DFT results

Formula  Space group  System  Theory  Remark  Result  experiment
SrSnTe2  Cm  -  DFT-r2SCAN  -  theoretical min. direct gap 0.969 eV  -
ordered Sc0.5In0.5YN2  No. 12  -  DFT-HSE06  -  theoretical min. direct gap 2.396 eV; G_H 113.7 GPa; Young's modulus (Voigt–Reuss–Hill average) 282.8 GPa; isotropic Poisson ratio (VRH) 0.244; longitudinal sound velocity v_l (polycrystalline) 7.363 km/s; polycrystalline transverse sound velocity 4.283 km/s  -
ordered Ga0.2Al0.8As0.4Sb0.6  No. 119  -  DFT-PBEsol  doubtful  total (electronic + ionic) dielectric constant 14.6  -
SnGe3Si6  Imm2  +1.5% biaxial strain in the (100) plane  PET-MAD-S 1.6 (machine-learned potential)  without LO-TO splitting  top zone-centre optical mode 469 cm^-1  -
BeSe2Zn  No. 115  -  CHGNet 0.3.0 (machine-learned potential)  -  atomic volume 20.0 Å³ per atom  -
Bi3Cd3GaIn2S3  No. 8  -  DFT-r2SCAN  -  D_calc 6.118 g/cm3; average nearest-neighbor distance ⟨d_NN⟩ 2.574 Å; unit cell dimension a 7.719 Å; b-axis lattice constant 13.38 Å; c 7.595 Å; cell angle beta (conventional cell) 109.7 deg  -
SrO2  Immm  -  mBEEF  -  E_f -2.19 eV/atom  SrO2 (I4/mmm): formation enthalpy = -641.42 kJ/mol (298 K)
ordered CoPt4Zn0.5Cd0.5  No. 139  at 10 GPa  DFT-HSE06  -  magnetic moment 0.46 μB per atom  -
HfTiSn4  I422  -  optPBE-vdW  -  atomic volume 24.6 Å³ per atom  -
MgO6V2  No. 12  -  DFT-r2SCAN  -  theoretical bandgap 2.95 eV  -
Al2ScSi2  No. 164  -  PET-OMAD-S (machine-learned potential)  -  compression modulus 84 GPa  -
ordered CaZn2Al0.5Ga1.5  No. 21  -  PET-OMAD-S (machine-learned potential)  -  G_H 34.52 GPa; Young's modulus (Voigt–Reuss–Hill average) 87.06 GPa; highest zone-center phonon frequency of the computed cell 265.1 cm^-1; alloy formation enthalpy from the I4/mmm parent compounds CaZn2Al2 and CaZn2Ga2 -1.418 meV atom⁻¹; isotropic Poisson ratio (VRH) 0.261; longitudinal sound velocity v_l (polycrystalline) 4.524 km/s  -
Cu2GaS4Y  No. 82  -  DFT-HSE06  -  atomic volume 21.1 Å³ per atom  -
KLaO6Ti2  No. 123  -  DFT-PBEsol  -  compression modulus 191 GPa  -
Cu6Ge2S  No. 189  on the lattice of Pd6Ge2S  WC  -  density of states within about 0.2 eV of the Fermi energy 0.320 states/eV per atom  -
V7Cr  I4/mmm  -  DFT (LDA)  -  density of states within about 0.2 eV of the Fermi energy 1.512 states/eV per atom  -
ordered Ga0.4Al0.2In0.4N  No. 160  -  HISS  -  theoretical min. direct gap 2.324 eV; direction-averaged hole mass m_h (harmonic mean) 0.602 m_e  -
AcBrGeMg  No. 166  at 1.5 GPa  DD-PBE0  -  theoretical bandgap 1.38 eV  -
Li3S2Se2V  No. 35  -  vdW-DF2  doubtful  direction-averaged hole mass m_h (harmonic mean) 1.626 m_e  -
AlPd2Y3  No. 123  -  rVV10  -  density of states within about 0.2 eV of the Fermi energy 0.618 states/eV per atom  -
half-Heusler RuSbTa  -  +1.2% uniaxial strain along [001]  PBEsol+DMFT  -  largest persistent d-electron local moment in the paramagnet 0.000 μ_B; maximum instantaneous local moment of a d shell 1.440 μ_B  -
Li2S2Sr  No. 164  -  rev-vdW-DF2  without LO-TO splitting  top zone-centre optical mode 388 cm^-1  -
Co2O6SbSc  No. 146  -  DFT-r2SCAN  not the ground state  magnetic moment 0.60 μB per atom  -
AsNiZn  No. 216  -  DFT-r2SCAN  -  λ 0.753; electronic MFP λ_e (T = 300 K) 5.345 nm  -